First-principles data

r²SCAN+rVV10 run on monoclinic Ir8Rh2Co (#12) finished: average DOS within approximately ±0.4 eV of the Fermi level = 0.979 states/eV per atom, near-E_F spin polarization = 1.82 %, largest atomic spin magnetic moment = 1.905 μB
DFT (PBEsol) run on tetragonal PdTeI (#131), substitutional Se on the Te site (Se_Te), 1 in 8 (remark: doubtful) finished: average DOS within approximately ±0.4 eV of the Fermi level = 0.483 states/eV per atom
BEEF-vdW run on tetragonal NiRh2S4 (#141), substitutional Br on the S site (Br_S), 1 in 16 finished: average DOS within approximately ±0.4 eV of the Fermi level = 0.614 states/eV per atom
rev-vdW-DF2 run on rhombohedral Mg4Pt2PdAu (#166) finished: average DOS within approximately ±0.4 eV of the Fermi level = 0.333 states/eV per atom